Within DD-PBE0 on HSE06 geometries, C on B's site next to a vacancy of B in BN [F-43m] (charge +1, spin 3/2, about Cs symmetry, nucleus: B with 4 N at 1.52 to 1.59 Å, 4.08 Å from the atom with the most spin, mean of 2 alike) is found to have an isotropic hyperfine parameter a for ¹¹B of -6.44 MHz, a ¹¹B anisotropic hyperfine constant b (A∥ = a + 2b) of 1.06 MHz and a spin density integrated over the atom's Voronoi cell of -0.006 electrons.